Calculated properties

At the WC level, the (100) surface of Pb3S2Se (P21/m) (14.6 Å film) (remark: doubtful: it includes the strain energy of another functional's geometry) shows an E_surf of 0.58 J m⁻².
At the DFT-r2SCAN level, Pt substituting for Be in BeO (P42/mnm) (1 in 32) shows a net spin magnetisation per cell of 2 μ_B and a largest local spin magnetic moment μ_spin of 1.075 μ_B.
At the BLYP level, RuIrO4 (I41md) shows a mean density of states in a window of roughly ±0.4 eV centred on E_F of 0.529 states/eV per atom.
At the DFT-HSE06 level, the W-Pt compound WPt3 (P63/mmc, hexagonal) shows a mean density of states in a window of roughly ±0.2 eV centred on E_F of 0.435 states/eV per atom.
According to DD-RSH-CAM, Fe substituting for V in Li3VOF5 (P1) (1 in 4) (remark: doubtful) has a calculated largest gap near E_F of 7.572 eV.
According to HSE12, a Se_In^{0} center in a sheet of InSbSSe2 (35-atom cell) (remark: doubtful) has an EA of 4.35 eV.
According to DFT-PBEsol, the (100) surface of Ti-Co-In compound Ti2Co2In (P4/mbm, tetragonal) (10.5 Å film) has a work function Φ of 3.78 eV.
At the PET-OMAD-S (machine-learned potential) level, InAl3PAs3(11-20) (R3m, rhombohedral) (10.1 Å film) shows an E_surf of 0.75 J m⁻².
According to DFT-HSE06, a Bi_Sn center (site 1 of 4) in Ni-Ag-Sn compound NiAg11Sn4 (Pmm2, orthorhombic) (1 in 8) has a mean density of states in a window of roughly ±0.4 eV centred on E_F of 0.274 states/eV per atom.
At the BLYP level, a neutral O vacancy (3-fold site) in PtAgBi2O6 (R3) (30-atom cell) (remark: doubtful: the average over energy may be far from the value at the Fermi level itself, and can even change the other way) shows a mean density of states in a window of roughly ±0.4 eV centred on E_F of 0.367 states/eV per atom.
At the DFT-HSE06 level, the (100) surface of BaInGa2Ge (barium indium gallium germanide) (C2, monoclinic) (4.8 Å film) (remark: doubtful: it includes the strain energy of another functional's geometry) shows an E_surf of 0.53 J m⁻².
According to HSEsol, the (111) surface of Zr2Ir6B (Fm-3m) (4.6 Å film) has a mean density of states in a window of roughly ±0.2 eV centred on E_F of 0.291 states/eV per atom.
According to LDA (VWN), the Sr-Pd-Cu-Zn compound Sr2Pd3CuZn4 (P-4m2, tetragonal) has a mean density of states in a window of roughly ±0.4 eV centred on E_F of 0.372 states/eV per atom.
At the DFT-PBEsol level, the (110) surface of Cr-Ru-Zn compound CrRu2Zn (P4/mmm, tetragonal) (8.1 Å film) shows a mean density of states in a window of roughly ±0.2 eV centred on E_F of 0.896 states/eV per atom.
According to DFT-HSE06, a Lu_Y center (next to 3 Bi, 2 Ga and 10 Y) in Y-Ga-Bi compound Y10Ga3Bi3 (P-62m, hexagonal) (1 in 20) has a substitutional energy of 0.23 eV.
According to DFT-r2SCAN, a Si_Ge center in CdGeO3 perovskite (1 in 8) has a cell parameter a of 5.252 Å, a cell length b of 7.411 Å, a unit-cell parameter c of 5.205 Å, an average nearest-neighbor distance at the 6-coordinate dopant site of 1.834 Å and a volume change per atom of -1.337 %.